Crystal & System & Method & Remark & Result \\
\hline
monoclinic (P21/c) ZrO2 with Al on 3.12% of the cation sites and Ta on 3.12% of the cation sites & stress-free, one quasi-random Zr30AlTaO64 cell & DFT-HSE06 & - & mean static relative permittivity at constant strain 19.6; smallest principal value of ε_r^S (static) 16.5; intermediate principal value of the clamped static dielectric tensor 20.2; highest principal static relative permittivity at constant strain 21.9 \\
anatase TiO2 supercell of 8 formula units with 2 Ti replaced by Y and 1 O vacancy & lowest-energy configuration in the search, zero-stress geometry, symmetry P1, a ≤ b along the parent anatase axes, single-domain crystal at constant strain, 0 K & DFT (LDA) & the same calculation in r2SCAN+rVV10 missed its lab check; the anatase cell is probably only metastable; the anatase cell is partly reconstructed & directionally averaged static relative permittivity ε_r 20.3; a-axis static dielectric constant 16.5; static permittivity in the b direction 24.1; static ε_r along c 20.1 \\